First-principles data

Task: estimate the rev-vdW-DF2 result for an ordered monolayer of the phosphonic acid C4H11O3P (R-PO(OH)2 → RPO3* + H2, R = butyl) on pristine Cu(111) (5.21 molecules per nm², 2 per cell) (remark: not checked against measurements).
Answer: substrate workfunction (WF) before SAM deposition 5.07 eV

Q: What does r2SCAN+rVV10 on rev-vdW-DF2 geometries give for an ordered monolayer of the thiol C6H5F9S (R-SH → RS* + ½ H2, R = 1H,1H,2H,2H-perfluorohexyl) on bare Ag(111) (2.78 molecules per nm², 1 per cell) (remark: not checked against measurements)?
A: The substrate workfunction (WF) before SAM deposition is 4.53 eV.

Q: What does BEEF-vdW on rev-vdW-DF2 geometries give for an ordered monolayer of the carboxylic acid C5H10O2 (R-COOH → RCOO* + ½ H2, R = butyl) on bare Mo(110) (3.58 molecules per nm², 1 per cell) (remark: not checked against measurements)?
A: The substrate workfunction (WF) before SAM deposition is 4.79 eV.

Q: What does optB88-vdW on rev-vdW-DF2 geometries give for an ordered monolayer of the alkyne C6H10 (R-C≡CH → RCC* + ½ H2, R = butyl) on pristine W(110) (3.54 molecules per nm², 1 per cell) (remark: not checked against measurements; noisy by about 0.05 eV)?
A: The substrate workfunction (WF) before SAM deposition is 5.05 eV.

Q: What does optB88-vdW on rev-vdW-DF2 geometries give for an ordered monolayer of the alcohol C18H38O (R-OH → RO* + ½ H2, R = octadecyl) on pristine Ru(0001) (4.54 molecules per nm², 2 per cell) (remark: not checked against measurements; noisy by about 0.05 eV)?
A: The substrate workfunction (WF) before SAM deposition is 5.32 eV.